Computed values

Calculations on LiIr2AgO6 (R3, No. 146) with DFT (LDA) yield a density of states N(E) averaged over approximately E_F ± 0.4 eV of 0.644 states/eV per atom.
Calculations on the (110) surface of Co4Pt5Zn (P4/mmm) (5.7 Å film) with hybrid DFT (HSE06) yield a theoretical bandgap energy of 0.00 eV.
Calculations on Y4PdGa12 (Im-3m, No. 229) with optPBE-vdW (remark: doubtful) yield a density of states N(E) averaged over approximately E_F ± 0.4 eV of 0.265 states/eV per atom.
With r2SCAN+D3(BJ)-ATM, we obtain for a (010) slab of AgZnInSe3 (Cm, No. 8) (thickness t = 4.1 Å) an electron affinity χ of 3.81 eV.
Calculations on RuPt4Pd3 (I4/mmm, No. 139) with DFT (PBEsol) (remark: without LO-TO splitting) yield a highest phonon wavenumber at q = 0 (without LO–TO splitting) of 219 cm⁻¹.
Calculations on an Au-for-Cu substitution (site 2 of 3) in Ca2MgCu4Ga3 (C222, No. 21) (1-in-12 replacement) with BEEF-vdW yield a substitutional energy of -0.47 eV.
Calculations on HfNb2IrO8 (Cmmm, No. 65) with HSEsol yield a density of states N(E) averaged over approximately E_F ± 0.4 eV of 0.119 states/eV per atom.
With DFT (r2SCAN), we obtain for a (001) slab of Zn2WO4 (C2/c, No. 15) (thickness t = 10.8 Å) (remark: doubtful: the cells may differ in a second way, such as a distortion that only some of them made, so their differences needn't come from the stated change) a γ_surf of 0.91 J m⁻².
Calculations on a (100) slab of Sc2Cr2CSi2 (C2/m, No. 12) (thickness t = 4.2 Å) with hybrid DFT (HSE06) (remark: doubtful: it includes the strain energy of another functional's geometry) yield a γ_surf of 1.76 J m⁻².
With DFT (PBEsol), we obtain for the (100) surface of TlGaSe2 (I4/mcm) (11.9 Å film) a theoretical direct gap E_g,dir of 0.608 eV.
With hybrid DFT (HSE06), we obtain for a neutral Sr vacancy (site 1 of 2) in Sr8Sb5Te (I-4, No. 82) (cell size N_atoms = 28) a density of states N(E) averaged over approximately E_F ± 0.4 eV of 0.535 states/eV per atom.
Calculations on a (110) slab of Mo8Ru (I4/mmm, No. 139) (thickness t = 6.6 Å) with r2SCAN+SOC yield an electron work function of 4.77 eV.
With hybrid DFT (HSE06), we obtain for YAg2Al (Fm-3m, No. 225) a theoretical bandgap energy of 0.00 eV.
Calculations on a Zn-for-Ge substitution (site 1 of 2) in Pt2Ge (P31m, No. 157) (1-in-18 replacement) with hybrid DFT (HSE06) yield a density of states N(E) averaged over approximately E_F ± 0.4 eV of 0.209 states/eV per atom.
Calculations on a Ge-for-Al substitution in Pd3Al (I4/mcm, No. 140) (1-in-8 replacement) with optB88-vdW (remark: doubtful: it includes the strain energy of another functional's geometry) yield a substitutional energy of 0.97 eV.
Calculations on the (100) surface of Ta3Pd (Cmmm) (10.3 Å film) with DFT (PBEsol) yield an electron work function of 4.13 eV.
Calculations on a (100) slab of BaCu2P2 (P4/nmm, No. 129) (thickness t = 4.2 Å) with vdW-DF-cx (remark: doubtful: it includes the strain energy of another functional's geometry) yield a γ_surf of 1.05 J m⁻².
Calculations on a (100) slab of SrMgAg (Pnma, No. 62) (thickness t = 7.7 Å) with hybrid DFT (HSE06) yield an electron work function of 3.22 eV.
Calculations on the (100) surface of CaZrP (P4/nmm) (14.4 Å film) with DFT (PBEsol) yield a γ_surf of 1.32 J m⁻².
With TPSS, we obtain for a (10-10) slab of SrCa2O3 (P-3m1, No. 164) (thickness t = 12.0 Å) (remark: doubtful: it includes the strain energy of another functional's geometry) a γ_surf of 1.87 J m⁻².
Calculations on the (10-10) surface of Sc3RuRh2Ga3 (P-62m) (12.6 Å film) with DFT (PBEsol) yield a γ_surf of 1.80 J m⁻².
With N12, we obtain for a Ni-for-Cu substitution (site 1 of 2) in kesterite CZTSe (1-in-8 replacement) a total magnetic moment per cell of 1.073 μB and a maximum spin magnetic moment on a single atom of 0.667 μB.
Calculations on an Au-for-Pd substitution in VPdNi4 (F-43m, No. 216) (1-in-4 replacement) with optB86b-vdW yield a density of states N(E) averaged over approximately E_F ± 0.4 eV of 1.018 states/eV per atom.
Calculations on Ti3ZnN (Cmcm, No. 63) with hybrid DFT (HSE06) yield a density of states N(E) averaged over approximately E_F ± 0.4 eV of 0.460 states/eV per atom.
With DFT (r2SCAN), we obtain for Co3NiCu6 (C2, No. 5) an average distance d_avg from Co to the 12 nearest atoms of 2.500 Å and an average distance d_avg from Ni to the 12 nearest atoms of 2.497 Å.
Calculations on TiMo3 (Fm-3m, No. 225) with AM05 yield a V/N of 15.1 Å³ per atom.
Calculations on a (10-10) slab of Zr6PdSe2 (P-62m, No. 189) (thickness t = 6.4 Å) with DFT (r2SCAN) yield an average nearest-neighbor distance of 2.768 Å, a distance between the top and bottom atomic planes of the slab of 4.793 Å and a minimum atomic pair distance r_min of 2.682 Å.
Calculations on VO2 (vanadium dioxide) (I4/m, No. 87) with DFT (LDA) yield a density of states N(E) averaged over approximately E_F ± 0.4 eV of 0.516 states/eV per atom, a near-E_F spin polarization of 80.85 % and a maximum spin magnetic moment on a single atom of 0.982 μB.
Calculations on TiPdGe (P-62m, No. 189) with r2SCAN+rVV10 yield a density of states N(E) averaged over approximately E_F ± 0.4 eV of 0.577 states/eV per atom.
With optB88-vdW, we obtain for a slab cut parallel to the (001) plane of ZrAuAl2 (slab thickness of about 13 Å, indexed in the ordered cell, Al atoms nearest the surface replaced with In) an electron work function of 4.09 eV.
Calculations on the (010) surface of Si3CSn2 (Cm) (3.8 Å film) with r2SCAN+SOC yield a γ_surf of 0.83 J m⁻².
With DFT (PBEsol), we obtain for a neutral H interstitial defect in La3CuN3 (P4/mmm, No. 123) (28 atoms per supercell, pure elements as reference) an E_form of -0.28 eV.